Crystal & Case & Functional & Remark & Result \\
\hline
uncovered (110) surface of SnO2 with the rutile structure & ordered monolayer of the carboxylic acid C5H10O2 (R-COOH → RCOO* + H*, R = butyl, H* on a surface anion) & optB88-vdW on rev-vdW-DF2 geometries & not checked against measurements; sensitive to the slab's thickness; a small difference, which magnifies errors; at one density or more, not every molecule is bonded to the surface; at one density or more, protons moved, so the layer isn't quite the equation's product & differential reaction energy per molecule from 3.11 to 4.66 molecules/nm² (negative = favorable) -1.2 eV \\
bare (100)-oriented ZrN surface & ordered monolayer of the amine C12H27N (R-NH2 → RNH2*, R = dodecyl) & optB88-vdW on rev-vdW-DF2 geometries & not checked against measurements; a small difference, which magnifies errors & differential reaction energy per molecule from 3.18 to 3.82 molecules/nm² (negative = favorable) -2.2 eV; differential reaction energy per molecule from 3.82 to 4.77 molecules/nm² (negative = favorable) -1.9 eV \\
Si(111), with one OH on each top Si atom & ordered monolayer of the aminosilane C16H37NSi (O-H* + R-SiMe2(NMe2) → O-SiMe2R* + HNMe2, R = dodecyl) & optB88-vdW on rev-vdW-DF2 geometries & not checked against measurements; a small difference, which magnifies errors; at one density or more, includes a rearrangement of the surface & differential reaction energy per molecule from 2.61 to 3.13 molecules/nm² (negative = favorable) -0.3 eV \\
hydroxylated α-Al2O3(1-102), with 4.1 terminal OH and 4.1 bridging OH per nm² & ordered monolayer of the aminosilane C8H21NSi (O-H* + R-SiMe2(NMe2) → O-SiMe2R* + HNMe2, R = butyl) & rev-vdW-DF2 & not checked against measurements; a small difference, which magnifies errors & differential reaction energy per molecule from 2.05 to 2.74 molecules/nm² (negative = favorable) -0.7 eV \\
bare (101) surface of anatase TiO2 & ordered monolayer of the carboxylic acid C7HF5O2 (R-COOH → RCOO* + H*, R = pentafluorophenyl, H* on a surface anion) & BEEF-vdW on rev-vdW-DF2 geometries & not checked against measurements; a small difference, which magnifies errors & differential reaction energy per molecule from 2.07 to 2.58 molecules/nm² (negative = favorable) -1.8 eV; differential reaction energy per molecule from 2.58 to 3.45 molecules/nm² (negative = favorable) -1.3 eV \\
bare hexagonal La2O3(0001) & ordered monolayer of the sulfonic acid C6H6O3S (R-SO3H → RSO3* + H*, R = phenyl, H* on a surface anion) & r2SCAN+rVV10 on rev-vdW-DF2 geometries & not checked against measurements; a small difference, which magnifies errors; at one density or more, includes a rearrangement of the surface & differential reaction energy per molecule from 2.99 to 3.74 molecules/nm² (negative = favorable) -3.3 eV; differential reaction energy per molecule from 3.74 to 4.99 molecules/nm² (negative = favorable) -1.5 eV \\
bare (001)-oriented monoclinic HfO2 surface & ordered monolayer of the carboxylic acid C13H23F3O2 (R-COOH → RCOO* + H*, R = 12,12,12-trifluorododecyl, H* on a surface anion) & r2SCAN+rVV10 on rev-vdW-DF2 geometries & not checked against measurements; the surface may rebuild to a lower form; a small difference, which magnifies errors; at one density or more, includes a rearrangement of the surface & differential reaction energy per molecule from 2.53 to 3.79 molecules/nm² (negative = favorable) -3.5 eV \\
bare (-111)-oriented monoclinic ZrO2 surface & ordered monolayer of the carboxylic acid C7H5F9O2 (R-COOH → RCOO* + H*, R = 1H,1H,2H,2H-perfluorohexyl, H* on a surface anion) & r2SCAN+rVV10 on rev-vdW-DF2 geometries & not checked against measurements; a small difference, which magnifies errors & differential reaction energy per molecule from 2.25 to 3.38 molecules/nm² (negative = favorable) -2.3 eV \\
clean iridium (111) surface & ordered monolayer of the alcohol C10H5F17O (R-OH → RO* + ½ H2, R = 1H,1H,2H,2H-perfluorodecyl) & BEEF-vdW on rev-vdW-DF2 geometries & not checked against measurements; a thicker slab probably binds a little more strongly; a small difference, which magnifies errors & differential reaction energy per molecule from 2.24 to 2.62 molecules/nm² (negative = favorable) -0.1 eV; differential reaction energy per molecule from 2.62 to 3.14 molecules/nm² (negative = favorable) -1.5 eV \\
bare (10-10)-oriented AlN surface & ordered monolayer of the carboxylic acid C7HF5O2 (R-COOH → RCOO* + H*, R = pentafluorophenyl, H* on a surface anion) & r2SCAN+rVV10 on rev-vdW-DF2 geometries & not checked against measurements; a small difference, which magnifies errors & differential reaction energy per molecule from 2.59 to 3.24 molecules/nm² (negative = favorable) -5.6 eV; differential reaction energy per molecule from 3.24 to 4.32 molecules/nm² (negative = favorable) -3.1 eV \\
bare Ru(0001) & ordered monolayer of the carboxylic acid C8H8O2 (R-COOH → RCOO* + ½ H2, R = benzyl) & BEEF-vdW on rev-vdW-DF2 geometries & not checked against measurements; a small difference, which magnifies errors & differential reaction energy per molecule from 3.17 to 3.97 molecules/nm² (negative = favorable) -1.5 eV; differential reaction energy per molecule from 3.97 to 4.54 molecules/nm² (negative = favorable) 1.5 eV \\
bare TiC(100) & ordered monolayer of the carboxylic acid C13H26O2 (R-COOH → RCOO* + ½ H2, R = dodecyl) & BEEF-vdW on rev-vdW-DF2 geometries & not checked against measurements; a small difference, which magnifies errors & differential reaction energy per molecule from 3.57 to 4.29 molecules/nm² (negative = favorable) -1.7 eV; differential reaction energy per molecule from 4.29 to 5.36 molecules/nm² (negative = favorable) 0.0 eV \\
bare (100)-oriented TiN surface & ordered monolayer of the sulfonic acid C4H10O3S (R-SO3H → RSO3* + ½ H2, R = butyl) & rev-vdW-DF2 & not checked against measurements; a small difference, which magnifies errors & differential reaction energy per molecule from 3.20 to 3.74 molecules/nm² (negative = favorable) -2.1 eV; differential reaction energy per molecule from 3.74 to 4.48 molecules/nm² (negative = favorable) -2.9 eV \\
pristine (010) surface of β-Ga2O3 & ordered monolayer of the sulfonic acid C6H6O3S (R-SO3H → RSO3* + H*, R = phenyl, H* on a surface anion) & BEEF-vdW on rev-vdW-DF2 geometries & not checked against measurements; the uncoated surface has a lower, rebuilt form; a small difference, which magnifies errors & differential reaction energy per molecule from 1.46 to 2.91 molecules/nm² (negative = favorable) -2.1 eV; differential reaction energy per molecule from 2.91 to 4.37 molecules/nm² (negative = favorable) -1.1 eV \\
bare (10-10)-oriented GaN surface & ordered monolayer of the carboxylic acid C7H6O2 (R-COOH → RCOO* + H*, R = phenyl, H* on a surface anion) & rev-vdW-DF2 & not checked against measurements; a small difference, which magnifies errors & differential reaction energy per molecule from 2.43 to 3.04 molecules/nm² (negative = favorable) -3.9 eV; differential reaction energy per molecule from 3.04 to 4.06 molecules/nm² (negative = favorable) -2.5 eV \\
bare Pt(111) & ordered monolayer of the carboxylic acid C12H25NO2 (R-COOH → RCOO* + ½ H2, R = 11-aminoundecyl) & r2SCAN+rVV10 on rev-vdW-DF2 geometries & not checked against measurements; a small difference, which magnifies errors & differential reaction energy per molecule from 3.75 to 4.28 molecules/nm² (negative = favorable) -1.7 eV; differential reaction energy per molecule from 4.28 to 5.00 molecules/nm² (negative = favorable) -1.3 eV \\
bare Rh(111) & ordered monolayer of the phosphonic acid C12H11O3P (R-PO(OH)2 → RPO3H* + ½ H2, R = biphenyl-4-yl) & rev-vdW-DF2 & not checked against measurements; a small difference, which magnifies errors & differential reaction energy per molecule from 3.22 to 4.02 molecules/nm² (negative = favorable) -3.1 eV; differential reaction energy per molecule from 4.02 to 4.60 molecules/nm² (negative = favorable) -0.4 eV \\
bare (110)-oriented NiAl surface & ordered monolayer of the alkyne C8H6 (R-C≡CH → RCC* + ½ H2, R = phenyl) & optB88-vdW on rev-vdW-DF2 geometries & not checked against measurements; a small difference, which magnifies errors & differential reaction energy per molecule from 3.46 to 4.33 molecules/nm² (negative = favorable) -1.5 eV \\
clean aluminum (111) surface & ordered monolayer of the thiol C11H25NS (R-SH → RS* + ½ H2, R = 11-aminoundecyl) & r2SCAN+rVV10 on rev-vdW-DF2 geometries & not checked against measurements; a thicker slab binds a little more weakly; a small difference, which magnifies errors & differential reaction energy per molecule from 3.63 to 4.15 molecules/nm² (negative = favorable) -1.5 eV; differential reaction energy per molecule from 4.15 to 4.84 molecules/nm² (negative = favorable) -1.7 eV \\
bare WC(0001), ending in W & ordered monolayer of the phosphonic acid C12H27O3P (R-PO(OH)2 → RPO3H* + ½ H2, R = dodecyl) & r2SCAN+rVV10 on rev-vdW-DF2 geometries & not checked against measurements; a small difference, which magnifies errors & differential reaction energy per molecule from 3.42 to 3.90 molecules/nm² (negative = favorable) -4.8 eV; differential reaction energy per molecule from 3.90 to 4.55 molecules/nm² (negative = favorable) -5.5 eV \\
bare (110)-oriented RuO2 surface & ordered monolayer of the phosphonic acid C8H19O3P (R-PO(OH)2 → RPO3H* + H*, R = octyl, H* on a surface anion) & r2SCAN+rVV10 on rev-vdW-DF2 geometries & not checked against measurements; r2SCAN+rVV10's magnetism here may be an artefact; a small difference, which magnifies errors; at one density or more, without spin, though the layer may be magnetic & differential reaction energy per molecule from 2.55 to 3.40 molecules/nm² (negative = favorable) -2.3 eV \\
(0001) face of beta-Si3N4 covered with 6.0 OH and 6.0 NH per nm² & ordered monolayer of the silanetriol C7H10O3Si (O-H* + R-Si(OH)3 → O-Si(OH)2R* + H2O, R = benzyl) & rev-vdW-DF2 & not checked against measurements; the silanes aren't cross-linked; the uncoated surface has a lower, rebuilt form; a small difference, which magnifies errors & differential reaction energy per molecule from 2.00 to 4.00 molecules/nm² (negative = favorable) -0.7 eV \\
clean nickel (111) surface & ordered monolayer of the amine C8H19N (R-NH2 → RNH2*, R = octyl) & rev-vdW-DF2 & not checked against measurements; a small difference, which magnifies errors; at one density or more, not every molecule is bonded to the surface & differential reaction energy per molecule from 4.81 to 5.50 molecules/nm² (negative = favorable) -0.9 eV \\
bare (001) face of tetragonal W2N adopting the β-Mo2N structure & ordered monolayer of the carboxylic acid C9H18O2 (R-COOH → RCOO* + ½ H2, R = octyl) & r2SCAN+rVV10 on rev-vdW-DF2 geometries & not checked against measurements; the uncoated surface has a lower, rebuilt form; a small difference, which magnifies errors & differential reaction energy per molecule from 3.64 to 5.46 molecules/nm² (negative = favorable) -4.1 eV \\
clean niobium (110) surface & ordered monolayer of the amine C8H19N (R-NH2 → RNH2*, R = octyl) & optB88-vdW on rev-vdW-DF2 geometries & not checked against measurements; a small difference, which magnifies errors & differential reaction energy per molecule from 3.72 to 4.34 molecules/nm² (negative = favorable) -1.4 eV; differential reaction energy per molecule from 4.34 to 5.21 molecules/nm² (negative = favorable) -1.5 eV \\
clean gold (111) surface & ordered monolayer of the sulfonic acid C8H18O3S (R-SO3H → RSO3* + ½ H2, R = octyl) & BEEF-vdW on rev-vdW-DF2 geometries & not checked against measurements; without the herringbone reconstruction; a small difference, which magnifies errors & differential reaction energy per molecule from 3.43 to 3.92 molecules/nm² (negative = favorable) -0.2 eV; differential reaction energy per molecule from 3.92 to 4.58 molecules/nm² (negative = favorable) -0.4 eV \\
4H-SiC(0001), with one OH on each top Si atom & ordered monolayer of the aminosilane C16H37NSi (O-H* + R-SiMe2(NMe2) → O-SiMe2R* + HNMe2, R = dodecyl) & optB88-vdW on rev-vdW-DF2 geometries & not checked against measurements; on the hexagonally stacked one of this polytype's two terraces; a small difference, which magnifies errors & differential reaction energy per molecule from 2.04 to 2.44 molecules/nm² (negative = favorable) -0.2 eV \\
unpassivated (10-10) face of wurtzite ZnO & ordered monolayer of the carboxylic acid C5H10O2 (R-COOH → RCOO* + H*, R = butyl, H* on a surface anion) & optB88-vdW on rev-vdW-DF2 geometries & not checked against measurements; a small difference, which magnifies errors & differential reaction energy per molecule from 2.98 to 3.98 molecules/nm² (negative = favorable) -1.8 eV; differential reaction energy per molecule from 3.98 to 4.47 molecules/nm² (negative = favorable) -1.4 eV \\
bare tetragonal SrTiO3(001), TiO2-ended & ordered monolayer of the sulfonic acid C8H18O3S (R-SO3H → RSO3* + H*, R = octyl, H* on a surface anion) & r2SCAN+rVV10 on rev-vdW-DF2 geometries & not checked against measurements; a small difference, which magnifies errors & differential reaction energy per molecule from 2.20 to 3.30 molecules/nm² (negative = favorable) -3.7 eV; differential reaction energy per molecule from 3.30 to 4.95 molecules/nm² (negative = favorable) -1.5 eV \\
bare Cu(100) & ordered monolayer of the phosphonic acid C11H23O3P (R-PO(OH)2 → RPO3H* + ½ H2, R = undec-10-enyl) & BEEF-vdW on rev-vdW-DF2 geometries & not checked against measurements; a small difference, which magnifies errors; at one density or more, a proton has passed between the heads, so the equation gives their average form & differential reaction energy per molecule from 4.51 to 5.26 molecules/nm² (negative = favorable) -0.6 eV \\